First-principles data

## hexagonal ScAgSn (No. 187)
PBEsol results
remark: doubtful
ρ_ph(300 K) in the ab plane: 41.85 μΩ-cm
phonon-induced electrical resistivity in the c direction at 300 K: 38.55 μΩ-cm
electron-phonon coupling constant λ: 0.544
conduction-electron mean free path at 300 K: 4.660 nm

## Cu2Ga2GeO6 (C2/m), at 9 GPa
r2SCAN results
calculated direct band gap: 1.462 eV